Simulation summary

* cubic RbBaScMoO$_{6}$ in F$\bar{4}$3m: DFT-r2SCAN bulk modulus 154 GPa
* tetragonal CdZn$_{2}$BeTe$_{4}$ in I$\bar{4}$2m: r²SCAN+rVV10 bulk modulus 52 GPa
* monoclinic LiNb$_{5}$O$_{8}$ in P2$_{1}$/c: DFT-r2SCAN bulk modulus 114 GPa
* Th3Ni3As4 in I-43d: r²SCAN+rVV10 bulk modulus 132 GPa